Computed values

tetragonal Tl2MnSnTe4 (#121)
functional: r2SCAN+rVV10
E_form: -0.4 eV per atom

cubic KNiBO3 (#198)
functional: r2SCAN+U
E_form: -2.0 eV per atom

hexagonal RbTi3PbBi4 (#191)
functional: r²SCAN
E_form: -0.3 eV per atom

hexagonal YPt4Ga (#187)
functional: r²SCAN
E_form: -0.8 eV per atom

hexagonal LiReO4 (#186)
functional: PBE
E_form: -1.9 eV per atom
observed: LiReO4 (phase not stated): formation enthalpy = -1060.4 kJ/mol (298.15 K)

cubic Cs2MnFe(CN)6 (#225)
functional: r2SCAN+rVV10
E_form: -0.3 eV per atom

cubic Cs2AuAs (#225)
functional: PBE
E_form: 0.0 eV per atom

hexagonal Ti2Nb2C3S (#194)
functional: r²SCAN
E_form: -1.0 eV per atom

triclinic Rh2TeBr4Cl (#2)
functional: r2SCAN+D4
E_form: -0.6 eV per atom

orthorhombic NaIn2Sb (#19)
functional: r²SCAN
E_form: -0.3 eV per atom

orthorhombic NaNi2TeO6 (#20)
functional: r2SCAN+U
E_form: -1.3 eV per atom

tetragonal AcOI (#129)
functional: PBE
E_form: -2.8 eV per atom

cubic Li9Ag3Bi4 (#215)
functional: r²SCAN
E_form: -0.4 eV per atom

trigonal SrYbAg2Sb2 (#156), no spin
functional: r²SCAN
E_form: -0.8 eV per atom

monoclinic Nb9Se (#12), no spin
functional: r²SCAN
E_form: -0.1 eV per atom

cubic NaCr2O4 (#227)
functional: r²SCAN
E_form: -2.2 eV per atom

CaMgCu2As2 (R-3m)
functional: r²SCAN
E_form: -0.7 eV per atom

monoclinic BaPb2WO6 (#11)
functional: r²SCAN
E_form: -2.1 eV per atom

orthorhombic CrSbO4 (#65)
functional: r²SCAN
E_form: -1.9 eV per atom

trigonal Co2Ni2Be3Si3 (#164)
functional: r²SCAN
E_form: -0.4 eV per atom

monoclinic CrVCl4 (#15)
functional: r2SCAN+U+rVV10
E_form: -1.5 eV per atom

orthorhombic Ti3BeN (#63)
functional: r²SCAN
E_form: -1.0 eV per atom

CsMo3O9 (C2/m)
functional: r2SCAN+rVV10
E_form: -2.2 eV per atom

Lu4Al2O (I4/mmm)
functional: r²SCAN
E_form: -1.1 eV per atom

orthorhombic Rb4Cu4Br8Cl3 (#65)
functional: r2SCAN+rVV10
E_form: -1.2 eV per atom

triclinic Pr8Si4O17N2 (#1)
functional: r²SCAN
E_form: -3.2 eV per atom

cubic KLaO2 (#227)
functional: r²SCAN
E_form: -2.9 eV per atom

cubic Li6NBr3 (#225)
functional: r2SCAN+rVV10
E_form: -1.2 eV per atom

monoclinic Lu2TiO5 (#12)
functional: r²SCAN
E_form: -3.7 eV per atom

K2CuMnFeS4 (P4222)
functional: r²SCAN
E_form: -1.0 eV per atom

monoclinic LiGaSnF6 (#7)
functional: r²SCAN
E_form: -2.8 eV per atom

monoclinic Li3Be2B4 (#12)
functional: PBE
E_form: -0.1 eV per atom